First-principles data

Formula; Symmetry; System; Theory; Remark; Equilibrium activation energy for diffusion by the Zr vacancy mechanism, relative to its most stable site (Zr-rich limit) [eV]; C-rich equilibrium activation enthalpy of diffusion via V_Zr, with its most stable site as the zero of energy [eV]
zirconium monocarbide (ZrC); Fm-3m; Na in solid solution, Δμi ≤ 0 and vacancy E_f ≥ 0 as the only bounds on the rich limits, no limits from other compounds; PBEsol on r2SCAN geometries; the same calculation in r2SCAN missed its lab check; 9.99; 9.02